Within r²SCAN+rVV10, the etch step (*N)2(*NH)SiF + HF(g) + HF(g) → (*N)2SiF2···*NH2 + HF(g) (HF adding across the Si-N back bond (to *NH), with a second HF as the proton's relay) on β-Si₃N₄(0001) with a NH₂ coverage of 6.0 nm⁻² and a NH coverage of 6.0 nm⁻² (1.50 nm² supercell) (remark: this method missed its lab check on barriers; a higher saddle may lie on the way) is found to have a forward activation barrier starting from the adsorbed reactant of 1.09 eV, an energy of the transition state relative to the isolated reactants of -0.63 eV, an energy barrier of the back reaction from an intermediate of 0.16 eV and an overall energy barrier, desorption included (largest energy rise from any state to any later state) of 1.76 eV.
Within HSE06-D3(BJ)//r²SCAN+rVV10, the ligand transfer F* + SiCl4 → Cl* + SiFCl3, which hands Cl to a top Al atom (originally bonded to 2 O and 2 F; already with 1 Cl in place of as many F) on fluorinated α-Al2O3(0001), with 10.2 F per nm² (1.37 nm² cell) (remark: r2SCAN+rVV10 missed its lab check on barriers; a lower path may exist; the starting surface has a lower form) is found to have a forward activation barrier starting from the adsorbed reactant of 1.76 eV, an energy of the transition state relative to the isolated reactants of 1.33 eV and an E_TS − E_products(ads) of 1.02 eV.
The reaction O-Sn(NMe2)3* + H2 → O-SnH(NMe2)2* + HNMe2 (co-reactant's ligand exchange; following O-H* + Sn(NMe2)4 → O-Sn(NMe2)3* + HNMe2; the grafted Sn is bonded to one O of the surface) on α-cristobalite SiO₂(101) surface with 4.9 single silanol groups/nm² (cell area 1.63 nm²) was studied in rev-vdW-DF2//r²SCAN+rVV10 (remark: r2SCAN+rVV10 missed its lab check on barriers), where its E(TS) − E(adsorbed reactants) equals 0.74 eV, its ΔE‡ relative to separated reactants equals 0.64 eV, its transition-state energy relative to the adsorbed products equals 1.20 eV and its overall activation energy (maximum energy increase from any state to any later state, including desorption) equals 0.74 eV.
The reaction SiH3* → SiH2* + H* (decomposition of an adsorbed fragment; the group's H moves to a surface Si atom that is two bonds from its site) at the two atoms of one dimer (Si-SiH3 and Si-H) on otherwise clean Si(001)-2×1 with its in-plane lattice constant strained by +3.0% (2.51 nm² supercell) was studied in rev-vdW-DF2//r²SCAN+rVV10 (remark: r2SCAN+rVV10 missed its lab check on barriers; a bare dimer is flat rather than buckled in some state; a spin crossing wasn't calculated; on this stretched face a flat dimer may be lower), where its activation barrier, largest rise from a minimum to a saddle equals 1.08 eV.
Within ωB97M-V//r²SCAN+rVV10 with a CCSD(T) cluster correction, the reaction H(g) + CH3* → CH4(g) (abstraction by a radical) at a surface C atom at a step's edge on 4H-SiC(0001) with single-bilayer steps and hydrogen passivation everywhere but the reaction site (H bonded to a neighbouring C, A = 2.62 nm² per cell) (remark: r2SCAN+rVV10 missed its lab check on barriers) is found to have a surface reaction barrier from the adsorbed reactant, E_act of 1.03 eV, an apparent activation energy (TS relative to the separated reactants) of 1.11 eV, a barrier for the back reaction of the adsorbed products of 2.53 eV and an overall activation energy, largest rise from any state to a later one, with desorption included of 1.11 eV.
Within HSE06-D3(BJ)//r²SCAN+rVV10, the etch step (*Ge)(*Si)GeF2 + HF(g) → (*Si)GeF3 + *GeH (HF breaking the Ge-Ge back bond; once the site has reacted with 1 F2) on (2×1) Si₀.₅Ge₀.₅(100) with one fluorine atom chemisorbed on each atom of the surface dimers (Ge with initial-state bonds to F at 1.72 and 1.78 Å, to Si at 2.40 Å and to Ge at 2.43 Å, 2.43 Å bond cleaving, in a 1.22 nm² cell) (remark: r2SCAN+rVV10 missed its lab check on barriers; one random arrangement of the alloy) is found to have an E(TS) − E(adsorbed reactants) of 2.12 eV, an E(TS) − E(separated reactants) of 1.68 eV and a reverse barrier of 1.46 eV.
The ligand transfer F* + SiBr4 → Br* + SiFBr3, which hands Br to a top Zr atom (originally bonded to 6 F) on β-ZrF4(100) (1.54 nm² cell) was studied in rev-vdW-DF2//r²SCAN+rVV10 (remark: r2SCAN+rVV10 missed its lab check on barriers), where its forward activation barrier starting from the adsorbed reactant equals 0.85 eV, its energy of the transition state relative to the isolated reactants equals 0.50 eV, its E_TS − E_products(ads) equals 0.88 eV and its overall energy barrier, desorption included (largest energy rise from any state to any later state) equals 0.85 eV.
The reaction OH* + H* → H2O(g) (recombinative desorption) at two neighbouring top atoms (In-OH and In-H) on otherwise H-terminated InN(0001) (θ_H = 0.75 ML, cell area 1.30 nm²) was studied in RPBE//r²SCAN+rVV10 (remark: r2SCAN+rVV10 missed its lab check on barriers; the surface rearranged as it relaxed), where its activation energy equals 1.00 eV and its overall activation energy, largest rise from any state to a later one, with desorption included equals 1.00 eV.
The etch step SF6(g) → 2 F (each on 2 Ni) + SF4 (on 2 Ni), where the SF4 is held only through its F, with no bond from its S to the surface (SF6 breaking its S-F bond) on Ni(100) at zero adsorbate coverage (0.96 nm² supercell) was studied in r²SCAN+rVV10 (remark: not checked against measurements), where its forward activation barrier starting from the adsorbed reactant equals 0.28 eV, its energy of the transition state relative to the isolated reactants equals 0.00 eV, its reverse barrier equals 3.37 eV and its overall energy barrier (largest energy rise from any state to any later state) equals 0.28 eV.
Within HSE06-D3(BJ)//r²SCAN+rVV10, the reaction PH3(g) + CH3* → PH2* + CH4(g) (exchange with a surface group; the molecule's H atom bonds to the surface group's C atom, and the rest of the molecule stays on the surface) at a surface In atom on otherwise unpassivated InAs(110) surface (H bonded to a neighbouring As, A = 1.57 nm² per cell) (remark: not checked against measurements) is found to have a surface reaction barrier from the adsorbed reactant, E_act of 1.08 eV, an apparent activation energy (TS relative to the separated reactants) of 0.19 eV and a barrier for the back reaction of the adsorbed products of 1.45 eV.
The etch step *TiF + HCl(g) → *TiF-Cl + H (on 1 O) (HCl splitting its H-Cl bond) on TiO₂(110) (rutile, fluorinated, terminal F: 5.2 nm⁻², bridging F: 5.2 nm⁻²) (1.15 nm² supercell) was studied in HSE06-D3(BJ)//r²SCAN+rVV10 (remark: not checked against measurements; sensitive to the slab's thickness; the surface is metastable, as it has a lower form), where its forward activation barrier starting from the adsorbed reactant equals 1.74 eV, its energy of the transition state relative to the isolated reactants equals 1.49 eV, its reverse barrier equals 0.27 eV and its overall energy barrier (largest energy rise from any state to any later state) equals 1.74 eV.
The reaction F* + BF2* → BF3 (ligand's removal by a reducing agent's fragment; following BF3 → BF2* + F*; the grafted B is bonded to one Al of the surface) on bare Al(111) (1.10 nm² cell) was studied in r²SCAN+rVV10 (remark: not checked against measurements), where its activation energy equals 0.03 eV and its barrier for the back reaction of the adsorbed products equals 0.08 eV.
Within RPBE//r²SCAN+rVV10, the etch step *OH + *OH → *O + H2O(g) (H2O forming from OH and a neighbouring OH; once the site has reacted with 2 HCl) on bare bixbyite Y₂O₃(111) slab (cell area 1.94 nm²) (remark: not checked against measurements; the initial surface may have a lower form; the saddle may be that of another motion) is found to have an activation energy of 1.94 eV and a transition-state energy relative to the adsorbed products of 0.05 eV.
The reaction Al-O + H2 → Al-H + H-O of one molecule with one Al-O bond in LaAlO₃ with an amorphous structure (for cleavage of an individual 1.76 Å Al–O bond chosen for a low-lying transition state, target Al bearing 4 O, departing O shared by 1 Al and 3 La at 84°, 123° and 131° to that bond) was studied in r²SCAN on r²SCAN+rVV10 geometries (remark: barely checked against measurements; a learned potential made the glass; other bonds change too; probably about 0.2 eV too low, to judge by coupled cluster on molecules; the search is unsure in glasses with a metal; includes the molecule's move from another atom, where it may react more easily; the attacked bond doesn't fully break; a higher saddle may lie on the way), where its activation barrier ΔE‡ referenced to the molecule's most stable precursor state at the bond equals 0.86 eV.
Within RPBE//r²SCAN+rVV10, the reaction SnH3* → SnH2* + H* (decomposition of an adsorbed fragment; the group's H moves to a surface Ge atom that is bonded to its site, and its Sn atom bonds to a surface Ge atom that is bonded to its site) at neighbouring atoms of two dimers in one row (Ge-SnH3 and Ge-H) on otherwise adsorbate-free Ge(001)-(2×1) (2.56 nm² supercell) (remark: r2SCAN+rVV10 missed its lab check on barriers; a state with two lone dangling bonds may have a lower, spin-polarized form) is found to have an activation barrier, largest rise from a minimum to a saddle of 0.30 eV and a reverse activation energy, taken as the largest rise from a minimum to a saddle point of 0.15 eV.
Within r²SCAN+rVV10, the reaction B-O + CH3OH → B-OCH3 + H-O of one molecule with one B-O bond in BPSG with an atomic ratio B:P:Si = 3:2:14 (modeled as Si₂₈B₆P₄O₇₅) (one typical site, d(B–O) = 1.35 Å, ∠B–O–Si = 149°, attacked B coordination 3 O, leaving O coordination 1 B + 1 Si) (remark: barely checked against measurements; the glass is a bond-switching model; probably about 0.2 eV too low, to judge by coupled cluster on molecules; the attacked bond doesn't fully break) is found to have an activation barrier ΔE‡ referenced to the molecule's most stable precursor state at the bond of 1.25 eV.